{"compound": "rhombohedral CsHgN3O6", "space_group": "R3, #146", "system": "-3% equibiaxial strain in (0001)", "method": "HSE06", "εzz (z normal to the (0001) plane) [%]": 3.358}
{"compound": "hexagonal CaAuBi", "space_group": "P63mc, #186", "system": "+3% equibiaxial strain in (0001)", "method": "r2SCAN", "εzz (z normal to the (0001) plane) [%]": -2.027}
{"compound": "trigonal ScGe2BiTe5", "space_group": "P3m1, #156", "system": "-3% equibiaxial strain in (0001)", "method": "r²SCAN+rVV10", "εzz (z normal to the (0001) plane) [%]": 2.291}
{"compound": "trigonal NbMo3SSe7", "space_group": "P3m1, #156", "system": "+1.6% equibiaxial strain in (0001)", "method": "r²SCAN+rVV10", "εzz (z normal to the (0001) plane) [%]": -0.655}
{"compound": "trigonal Al6Se5S", "space_group": "P3m1, #156", "system": "-3% equibiaxial strain in (0001)", "method": "HSE06+D3", "εzz (z normal to the (0001) plane) [%]": 1.524}
{"compound": "hexagonal HfPdSb", "space_group": "P-62m, #189", "system": "+1% equibiaxial strain in (0001)", "method": "r2SCAN", "εzz (z normal to the (0001) plane) [%]": -1.249}
{"compound": "trigonal PbSiP2", "space_group": "P3m1, #156", "system": "-4.5% equibiaxial strain in (0001)", "method": "rev-vdW-DF2", "εzz (z normal to the (0001) plane) [%]": 0.666}
{"compound": "CaSn2Te3", "space_group": "P-3m1", "system": "-2% biaxial strain in the (0001) plane", "method": "HSE06", "εzz (z normal to the (0001) plane) [%]": 1.902}
{"compound": "rhombohedral ordered Cd0.4Zn0.6S0.4Te0.6", "space_group": "R3m, #160", "system": "-2% equibiaxial strain in (0001)", "method": "HSE06", "εzz (z normal to the (0001) plane) [%]": 1.358}
{"compound": "rhombohedral Sc4PdNi3", "space_group": "R-3m, #166", "system": "-3% equibiaxial strain in (0001)", "method": "r2SCAN", "εzz (z normal to the (0001) plane) [%]": 3.175}
{"compound": "Be2BO3H", "space_group": "R-3c", "system": "+3% biaxial strain in the (0001) plane", "method": "HSE06", "εzz (z normal to the (0001) plane) [%]": -2.276}
{"compound": "Cu2HfP2", "space_group": "P-3m1", "system": "-1% biaxial strain in the (0001) plane", "method": "r2SCAN", "εzz (z normal to the (0001) plane) [%]": 0.719}
{"compound": "CsAlAsH", "space_group": "P3m1", "system": "+2.4% biaxial strain in the (0001) plane", "method": "HSE06", "εzz (z normal to the (0001) plane) [%]": -1.715}
{"compound": "Zr2IrRu3", "space_group": "R-3m", "system": "+0.75% biaxial strain in the (0001) plane", "method": "r2SCAN", "εzz (z normal to the (0001) plane) [%]": -0.685}
{"compound": "rhombohedral Li2HCl", "space_group": "R-3m, #166", "system": "+3% equibiaxial strain in (0001)", "method": "PBEsol", "εzz (z normal to the (0001) plane) [%]": -1.215}
{"compound": "hexagonal Ag9InSn2", "space_group": "P-6m2, #187", "system": "+3% equibiaxial strain in (0001)", "method": "r2SCAN", "εzz (z normal to the (0001) plane) [%]": -2.660}
{"compound": "TiTaNbMo6", "space_group": "P312", "system": "+0.75% biaxial strain in the (0001) plane", "method": "r2SCAN", "εzz (z normal to the (0001) plane) [%]": -0.955}
{"compound": "rhombohedral LaY3Hf4O14", "space_group": "R-3m, #166", "system": "-1% equibiaxial strain in (0001)", "method": "HSE06", "εzz (z normal to the (0001) plane) [%]": 0.742}
{"compound": "trigonal TiMnTe4", "space_group": "P-3m1, #164", "system": "+1.5% equibiaxial strain in (0001)", "method": "rev-vdW-DF2", "εzz (z normal to the (0001) plane) [%]": -1.574}
{"compound": "trigonal Nb4MoSi3C8", "space_group": "P3m1, #156", "system": "-1.6% equibiaxial strain in (0001)", "method": "r2SCAN", "εzz (z normal to the (0001) plane) [%]": 1.040}
{"compound": "rhombohedral Sc4PtNi2Al", "space_group": "R-3m, #166", "system": "-1.5% equibiaxial strain in (0001)", "method": "r2SCAN", "εzz (z normal to the (0001) plane) [%]": 1.487}
{"compound": "hexagonal niobium ditelluride (NbTe2)", "space_group": "P63/mmc, #194", "system": "+2% equibiaxial strain in (0001)", "method": "r²SCAN+D3(BJ)", "εzz (z normal to the (0001) plane) [%]": -1.397}
{"compound": "trigonal zinc oxide (ZnO)", "space_group": "P3m1, #156", "system": "+1.2% equibiaxial strain in (0001)", "method": "r2SCAN", "εzz (z normal to the (0001) plane) [%]": -1.084}
{"compound": "rhombohedral Al6GaP4As3", "space_group": "R3m, #160", "system": "-0.8% equibiaxial strain in (0001)", "method": "HSE06", "εzz (z normal to the (0001) plane) [%]": 0.412}
{"compound": "trigonal NbMoTe4", "space_group": "P-3m1, #164", "system": "+1% equibiaxial strain in (0001)", "method": "r²SCAN+rVV10", "εzz (z normal to the (0001) plane) [%]": -0.717}
{"compound": "hexagonal LuIrAl", "space_group": "P-62m, #189", "system": "-3.6% equibiaxial strain in (0001)", "method": "r2SCAN", "εzz (z normal to the (0001) plane) [%]": 6.205}
{"compound": "rhombohedral BaNi3", "space_group": "R-3m, #166", "system": "-1.5% equibiaxial strain in (0001)", "method": "r2SCAN", "εzz (z normal to the (0001) plane) [%]": 0.549}
{"compound": "trigonal Zr2PtS6", "space_group": "P-31m, #162", "system": "-1% equibiaxial strain in (0001)", "method": "HSE06+D3", "εzz (z normal to the (0001) plane) [%]": 0.812}
{"compound": "rhombohedral Ag3Mn3VS8", "space_group": "R-3m, #166", "system": "+1.5% equibiaxial strain in (0001)", "method": "PBEsol", "εzz (z normal to the (0001) plane) [%]": -1.629}
{"compound": "OsO2F4", "space_group": "P61", "system": "+0.5% biaxial strain in the (0001) plane", "method": "r²SCAN+D3(BJ)", "εzz (z normal to the (0001) plane) [%]": -0.157}
{"compound": "hexagonal zinc metatitanate", "system": "+2% equibiaxial strain in (0001)", "method": "HSE06", "εzz (z normal to the (0001) plane) [%]": -1.521}
{"compound": "rhombohedral In2CO", "space_group": "R-3m, #166", "system": "+1.6% equibiaxial strain in (0001)", "method": "r2SCAN", "εzz (z normal to the (0001) plane) [%]": -1.001}